1. 3C-SiC channel with an Er0.7Hf0.3O1.65 dielectric: r²SCAN with hybrid band edges (remark: a learned potential made the glass; this method failed its lab check; 4f levels left out) electron barrier 2.883 eV, hole barrier 0.918 eV
2. TiCr2 on ZnTe(110): r²SCAN with HSE06 band edges (remark: this method failed its lab check) electron barrier 0.88 eV, hole barrier 1.08 eV
3. Pt substituting for Ni at the NiGe(212)/Ge(001) interface, 1.55 × 10¹⁴ atoms per square centimeter: r2SCAN (remark: the Fermi level reaches a band edge; an idealized interface; this method failed its lab check) electron barrier 0.34 eV, hole barrier 0.02 eV
4. LaRh2(100) [Fd-3m] on top of Sr2ZnN2(001) [I4/mmm]: r²SCAN+rVV10 with HSE06 band edges (remark: this method failed a lab check: a barrier's change between two metals on one substrate) electron barrier 0.46 eV, hole barrier 1.16 eV
5. single-layer zirconium diselenide/cobalt(0001): r²SCAN+rVV10 with HSE06 band edges (remark: this method failed a lab check: a barrier's change between two contacts, against spectra) electron barrier 0.276 eV, hole barrier 0.766 eV
6. TiIr3/AlGaN2(10-10) interface: r²SCAN with HSE06 band edges (remark: this method failed its lab check) electron barrier 2.22 eV, hole barrier 1.96 eV
7. CaPb3 on GaSb(001): r²SCAN with HSE06 band edges (remark: this method failed its lab check) electron barrier 0.17 eV, hole barrier 0.37 eV
8. gallium/Ga2AsSb(001) interface: r²SCAN with HSE06 band edges (remark: this method failed a lab check: a barrier's change between two contacts on one III–V crystal; this method failed a lab check: a barrier's change between two nitrides or other such compounds on Si or Ge) electron barrier 0.28 eV, hole barrier 0.13 eV
9. tantalum(110) coating on potassium chloride (001): r²SCAN+rVV10 with HSE06 band edges electron barrier 1.77 eV
10. diplatinum silicide (101) [I4/mmm] on top of zinc metasilicate (110) [C2/c]: r²SCAN+rVV10 with HSE06 band edges (remark: this method failed a lab check: a barrier's change between two metals on one substrate) electron barrier 2.16 eV, hole barrier 3.39 eV
11. copper(111) [Fm-3m] on top of bismuth tantalate (110) [Pnna]: r²SCAN+rVV10 with HSE06 band edges (remark: this method failed a lab check: a barrier's change between two metals on one substrate) electron barrier 1.34 eV, hole barrier 2.88 eV
12. Pt5Ga3 on SiGe(110): r²SCAN with HSE06 band edges (remark: this method failed its lab check) electron barrier 0.88 eV, hole barrier 0.16 eV